Computed values

[r²SCAN ΔSCF] amorphous In-Zn-O with In:Zn = 1:1, In atom (with a share of the trapped electrons; neighbours O at 2.05, 2.18 and 2.22 Å; nearest metal In at 2.95 Å; 3.88 Å from the defect) at interstitial H (charge -1; as a hydroxyl; nearest metals In at 2.6 Å, In at 2.6 Å, Zn at 2.7 Å, In at 2.7 Å and In at 2.9 Å) (remark: not checked against measurements; a learned potential made the glass; it may ionize in a larger cell; metals trap two of the electrons, and in HSE06 such forms are almost never as stable as charge +1; without the cell's charged background, about 0.2 eV higher per unit of positive charge): core-level In 3d binding-energy shift (relative to its element's mean in the defect-free film) = -0.16 eV
[LAK ΔSCF on r²SCAN geometries] InGaZnO4 quenched into the amorphous state at 270 K ps⁻¹, In atom (with a share of the trapped electrons; neighbours O at 2.19, 2.21, 2.22, 2.34 and 2.52 Å; nearest metal In at 2.66 Å; 4.64 Å from the defect) at an O vacancy holding one H (charge -1; as H on metal; the missing O was bonded to 1 In, 1 Ga and 1 Zn; nearest metals Zn at 1.5 Å, Ga at 2.0 Å, In at 2.8 Å, In at 3.2 Å and Ga at 3.3 Å) (remark: not checked against measurements; a learned potential made the glass; it may ionize in a larger cell; metals trap two of the electrons, and in HSE06 such forms are almost never as stable as charge +1; without the cell's charged background, about 0.2 eV higher per unit of positive charge): core-level In 3d binding-energy shift (relative to its element's mean in the defect-free film) = -0.47 eV
[LAK ΔSCF on r²SCAN geometries] amorphous In-Ga-O with In:Ga = 1:1, In atom (with a share of the trapped electrons; neighbours O at 2.11, 2.19, 2.30 and 2.46 Å; nearest metal In at 2.93 Å; 3.68 Å from the defect) at interstitial H (charge -1; as a hydroxyl; nearest metals Ga at 2.3 Å, In at 2.5 Å, In at 2.7 Å, In at 2.7 Å and In at 2.9 Å) (remark: not checked against measurements; a learned potential made the glass; metals trap two of the electrons, and in HSE06 such forms are almost never as stable as charge +1; without the cell's charged background, about 0.2 eV higher per unit of positive charge): core-level In 3d binding-energy shift (relative to its element's mean in the defect-free film) = -0.60 eV
[LAK ΔSCF on r²SCAN geometries] amorphous form of In2O3, In atom (neighbours O at 2.05, 2.13, 2.19 and 2.20 Å; H at 1.88 Å; nearest metal In at 3.32 Å; 1.88 Å from the defect) at an O vacancy holding one H (charge +1; as H on metal; the missing O was bonded to 3 In; nearest metals In at 2.2 Å, In at 2.2 Å, In at 2.3 Å, In at 3.8 Å and In at 3.8 Å) (remark: not checked against measurements; a learned potential made the glass; without the cell's charged background, about 0.2 eV higher per unit of positive charge): core-level In 3d binding-energy shift (relative to its element's mean in the defect-free film) = 0.29 eV